Calculated properties

DFT-r2SCAN predicts that a substitutional Se impurity at the N site (SeN) in monoclinic ScAl7N8 (Cm, #8) (chemically ordered alloy, 2a site, 4 Al neighbors, mean bond length 1.94 Å) has a net atomic charge of Se from Bader analysis, defect charge state +1 of -1.67 e.